GFN1-xTB (tight binding) gives 1T-niobium diselenide (+2.4% uniaxial strain along [11-20]) a density of states within about 0.2 eV of the Fermi energy of 1.233 states/eV per atom, a mean Fermi speed of 1.973 10⁵ m/s, an E(ε) − E(0) of 1.979 meV/atom and a uniaxial stress (tension positive) of 1.446 GPa.
r²SCAN predicts that orthorhombic nickel trialuminide [Pmmm] (-1.6% biaxial strain in the (001) plane) (remark: doubtful) has an E(ε) − E(0) of 1.205 meV/atom.
HSE predicts that tetragonal Ca4Sb2S [I-42d] (+1% biaxial strain in the (001) plane) has an out-of-plane strain ε⊥ for the (001) orientation of -0.500 %.
r²SCAN gives CoLa2MnO6 [R-3] a lowest optical phonon frequency at Γ (imaginary shown as negative) of -126.8 cm-1.